{"formula": "reaction Ti(N(CH3)2)4(g) + Si2H6(g) → TiSi2(s) + 4 CH3NCH2(g) + 5 H2(g)", "xc": "CCSD(T) with measured sublimation enthalpies and rev-vdW-DF2's formation energy of the solid", "ΔH_rxn(298 K) [eV]": 3.55}
{"formula": "reaction Ir(acac)(CO)2(g) → Ir(s) + C2H4(g) + 1/2 C2H2(g) + 4 CO(g) + H2(g)", "case": "acac: acetylacetonate", "xc": "ωB97M-V with measured sublimation enthalpies", "remark": "this method missed its lab check", "ΔH_rxn(298 K) [eV]": 4.06}
{"formula": "reaction 3 Ir(C2H4)2Cp(g) + 5 SiH3CH3(g) → Ir3Si5(s) + 3 CpH(g) + 17/2 C2H4(g) + 17/2 H2(g)", "xc": "ωB97M-V with measured sublimation enthalpies and rev-vdW-DF2's formation energy of the solid", "remark": "this method missed its lab check", "ΔH_rxn(298 K) [eV]": -0.83}
{"formula": "process that consumes MoO2Cl2(g), 4 SiHCl3(g) and 3 H2(g) to deposit MoSi2(s) and evolve 2 SiCl3OH(g) and 8 HCl(g)", "xc": "CCSD(T) with measured sublimation enthalpies and rev-vdW-DF2's formation energy of the solid", "ΔH_rxn(298 K) [eV]": 0.15}
{"formula": "reaction Ru(Me-amd)2(CO)2(g) + 1/8 chd(g) → Ru(s) + 2 CH3NC(CH3)NCH2(g) + 2 CO(g) + 3/4 CH4(g)", "case": "Me-amd: N,N'-dimethylacetamidinate, chd: 1,3-cyclohexadiene", "xc": "ωB97M(2) with measured sublimation enthalpies", "remark": "the same calculation in ωB97M-V missed its lab check", "ΔH_rxn(298 K) [eV]": 3.16}
{"formula": "reaction MoCp(CO)2(NO)(g) + 2 O2(g) → Mo(s) + 7 CO(g) + 5/2 H2(g) + 1/2 N2(g)", "xc": "ωB97M-V with measured sublimation enthalpies", "remark": "this method missed its lab check", "ΔH_rxn(298 K) [eV]": -6.21}
{"formula": "reaction 3 Rh(CH2CHCH2)3(g) + 8 SiH3Cl(g) → Rh3Si4(s) + 9 CH3CHCH2(g) + 4 SiCl2(g) + 15/2 H2(g)", "xc": "ωB97M-V with measured sublimation enthalpies and rev-vdW-DF2's formation energy of the solid", "remark": "this method missed its lab check", "ΔH_rxn(298 K) [eV]": -7.60}
{"formula": "reaction Co(CH2CHCH2)(CO)3(g) + Si2H6(g) → CoSi2(s) + 1/2 C2H4(g) + C2H2(g) + 3 CO(g) + 7/2 H2(g)", "xc": "ωB97M(2) with measured sublimation enthalpies and rev-vdW-DF2's formation energy of the solid", "remark": "the same calculation in ωB97M-V missed its lab check", "ΔH_rxn(298 K) [eV]": 3.87}
{"formula": "reaction 2 Ni(Me-amd)2(g) + SiH3Cl(g) → Ni2Si(s) + 3 HMe-amd(g) + CH3NCCH2(g) + HCN(g) + H2(g) + HCl(g)", "case": "HMe-amd: N,N'-dimethylacetamidine, Me-amd: N,N'-dimethylacetamidinate", "xc": "ωB97M(2) with measured sublimation enthalpies and rev-vdW-DF2's formation energy of the solid", "remark": "the same calculation in ωB97M-V missed its lab check", "ΔH_rxn(298 K) [eV]": 1.02}
{"formula": "the reaction 1/2 [NiCl2]2(g) + 3 SiH3CH3(g) → NiSi2(s) + SiCl2(g) + 3 H2(g) + 3 CH4(g)", "xc": "ωB97M-V with measured sublimation enthalpies and rev-vdW-DF2's formation energy of the solid", "remark": "this method missed its lab check", "ΔH_rxn(298 K) [eV]": -2.60}
{"formula": "formation of solid TiSi from gaseous TiBr4 and Si3H8 with release of 2 SiBr2(g) and 4 H2(g)", "xc": "ωB97M-V with measured sublimation enthalpies and rev-vdW-DF2's formation energy of the solid", "remark": "this method missed its lab check", "ΔH_rxn(298 K) [eV]": 1.40}
{"formula": "reaction TaBr5(g) + 7/3 [AlCl3]2(g) + 7 H2(g) → Al3Ta(s) + 5/3 AlBr3(g) + 14 HCl(g)", "xc": "ωB97M-V with measured sublimation enthalpies and rev-vdW-DF2's formation energy of the solid", "remark": "this method missed its lab check", "ΔH_rxn(298 K) [eV]": 14.44}
{"formula": "reaction 6 Al(CH3CH(CH2)CH3)3(g) + Ru(tmm)(CO)3(g) → RuAl6(s) + 7 CH3CH(CH3)CH3(g) + 12 CH3C(CH2)CH3(g) + 3 CO(g) + H2(g)", "case": "tmm: trimethylenemethane", "xc": "ωB97M(2) with measured sublimation enthalpies and rev-vdW-DF2's formation energy of the solid", "remark": "the same calculation in ωB97M-V missed its lab check", "ΔH_rxn(298 K) [eV]": 1.87}
{"formula": "reaction 8/3 Ti(CH3)Cl3(g) + 10/3 Al(CH3)3(g) → TiAl2(s) + 5/3 TiCl4(g) + 4/3 Al(CH3)2Cl(g) + 10 CH3(g)", "xc": "CCSD(T) with measured sublimation enthalpies and rev-vdW-DF2's formation energy of the solid", "ΔH_rxn(298 K) [eV]": 15.41}
{"formula": "reaction Ru(C6H6)(chd)(g) + SiH3CH3(g) → RuSi(s) + 13/6 C6H6(g) + 7/2 H2(g)", "case": "chd: 1,3-cyclohexadiene", "xc": "CCSD(T) with measured sublimation enthalpies and rev-vdW-DF2's formation energy of the solid", "ΔH_rxn(298 K) [eV]": -1.56}
{"formula": "reaction Nb(CH3)3Cl2(g) + 19/2 SiHCl3(g) → NbSi2(s) + 3 SiCl3CH3(g) + 9/2 SiCl4(g) + 3 H2(g) + 7/2 HCl(g)", "xc": "ωB97M-V with measured sublimation enthalpies and rev-vdW-DF2's formation energy of the solid", "remark": "this method missed its lab check", "ΔH_rxn(298 K) [eV]": -2.65}
{"formula": "2 PtCl2(CO)2 (g) + 8 SiHCl3 (g) → Pt2Si (s) + 7 SiCl4 (g) + 4 CO (g) + 4 H2 (g)", "xc": "ωB97M(2) with measured sublimation enthalpies and rev-vdW-DF2's formation energy of the solid", "remark": "the same calculation in ωB97M-V missed its lab check", "ΔH_rxn(298 K) [eV]": -4.28}
{"formula": "reaction 2 Ni(acac)2(g) + 7 Al(CH3)3(g) + 4 H2(g) → Ni2Al3(s) + 4 AlH2(acac)(g) + 21 CH3(g)", "case": "acac: acetylacetonate", "xc": "ωB97M(2) with measured sublimation enthalpies and rev-vdW-DF2's formation energy of the solid", "remark": "the same calculation in ωB97M-V missed its lab check", "ΔH_rxn(298 K) [eV]": 28.89}
{"formula": "reaction Ni(iPr-dad)2(g) + 1/2 Si2H6(g) → NiSi(s) + 10/3 CH3CHCH2(g) + 2 CH3CN(g) + 2 HCN(g) + 7/2 H2(g)", "case": "iPr-dad: 1,4-diisopropyl-1,4-diazabutadiene", "xc": "ωB97M(2) with measured sublimation enthalpies and rev-vdW-DF2's formation energy of the solid", "remark": "the same calculation in ωB97M-V missed its lab check", "ΔH_rxn(298 K) [eV]": 3.86}
{"formula": "reaction Pt(MeCp)(CH3)3(g) + SiH3N(CH3)2(g) → PtSi(s) + cyclo[C(CH2)CHCHCHCH](g) + CH3NCH2(g) + 3/2 C2H4(g) + 4 H2(g)", "xc": "CCSD(T) with measured sublimation enthalpies and rev-vdW-DF2's formation energy of the solid", "ΔH_rxn(298 K) [eV]": 0.88}
{"formula": "reaction 7 Al(CH3)3(g) + TiI4(g) → Al3Ti(s) + 4 AlI(g) + 21 CH3(g)", "xc": "CCSD(T) with measured sublimation enthalpies and rev-vdW-DF2's formation energy of the solid", "ΔH_rxn(298 K) [eV]": 40.16}
{"formula": "reaction 3 Mo(PF3)6(g) + SiH3N(CH3)2(g) → Mo3Si(s) + 18 PF3(g) + CH3NCH2(g) + 2 H2(g)", "xc": "ωB97M-V with measured sublimation enthalpies and rev-vdW-DF2's formation energy of the solid", "remark": "this method missed its lab check", "ΔH_rxn(298 K) [eV]": 6.70}
{"formula": "the reaction 7/3 Al(CH3CH(CH2)CH3)3(g) + 1/3 [CuI]3(g) → CuAl2(s) + 1/3 AlI3(g) + 7 CH3C(CH2)CH3(g) + 7/2 H2(g)", "xc": "ωB97M(2) with measured sublimation enthalpies and rev-vdW-DF2's formation energy of the solid", "remark": "the same calculation in ωB97M-V missed its lab check", "ΔH_rxn(298 K) [eV]": 3.88}
{"formula": "the reaction Ir(EtCp)(cod)(g) + Al(CH3CH(CH2)CH3)3(g) → IrAl(s) + cyclo[C(CCH2)CHCHCHCH](g) + 1/2 CH2CHCCH(g) + 6 CH3CCH(g) + 8 H2(g)", "case": "cod: 1,5-cyclooctadiene", "xc": "ωB97M-V with measured sublimation enthalpies and rev-vdW-DF2's formation energy of the solid", "remark": "this method missed its lab check", "ΔH_rxn(298 K) [eV]": 16.48}